First-principles data

tetragonal ditungsten nitride (I4$_{1}$/amd, #141), randomly placed O atoms on N sites, 6.2 per 100 lattice sites, or 19% of the N sites, atoms at rest, averaged over directions | LDA + Kubo-Greenwood on PBEsol geometries (remark: not checked against measurements) | residual resistivity 34.6 μΩ cm | residual resistivity per defect concentration 5.5 μΩ cm per % of sites
amorphous TiO$_{2}$ surface with an OH density of 4.1 nm⁻², reaction MoCl5 → MoCl4* + Cl* at a full inhibitor layer of acetylacetone (enol) (bound by Hacac + OH* → C5H7O2* + H2O; 2.0 per nm²), less one molecule per cell,, 1.46 nm² cell | r2SCAN+rVV10 (remark: not checked against measurements; from a constrained structure, not a true saddle; one patch of a glass that a learned potential made; the true top may be higher) | transition-state energy (relative to the separated reactants) -0.62 eV | activation barrier (from the adsorbed state) 0.58 eV | shift of the transition-state energy by the inhibitor (inhibited less uninhibited surface, each at its best site) 0.79 eV